DFT results

- amorphous La2Si2O7, reaction La-O + NH3 → La-NH2 + H-O of one molecule with one La-O bond, at one 2.43 Å bond picked as typical, with the attacked La bonded to 8 O, and the leaving O to 1 Si and 2 La at angles of 108° and 157° to the bond: PBE0-D3(BJ) on r²SCAN+rVV10 geometries (remark: a learned potential made the glass) calculated gap of the cell at Γ (before the molecule comes) 6.59 eV, calculated gap of the cell at Γ (with the molecule beside it, before it reacts) 6.64 eV, calculated gap of the cell at Γ (in the product) 6.50 eV